Simulation summary

an O vacancy with added N near the interface of amorphous Al2O3 on amorphous InGaZnO4, 5.1 Å into the amorphous Al2O3 from interface 2 by HISS (remark: one site in one model; shallow levels aren't counted; includes a wider rearrangement of the stack) => most stable defect charge state with the Fermi energy at the amorphous InGaZnO4 valence-band edge 4 e, q(EF = E_CBM), a-InGaZnO4 -1 e
defect complex of an oxygen vacancy and an added selenium atom near the a-SiO2/a-InGaZnO4 heterointerface (model 2), 1.2 Å into the amorphous InGaZnO4 from interface 1 by HISS (remark: one site in one model; shallow levels aren't counted; its depth differs with its charge) => most stable defect charge state with the Fermi energy at the amorphous InGaZnO4 valence-band edge 2 e, q(EF = E_CBM), a-InGaZnO4 0.00 e
near-interface Si_Hf in an a-HfO2/a-InGaZnO4 stack, 2.5 Å into the amorphous HfO2 from interface 2, at a site bonded to 6 O by DFT-r2SCAN (remark: one site in one model; shallow levels aren't counted; includes a wider rearrangement of the stack) => most stable defect charge state with the Fermi energy at the amorphous InGaZnO4 valence-band edge 2 e, q(EF = E_CBM), a-InGaZnO4 0.00 e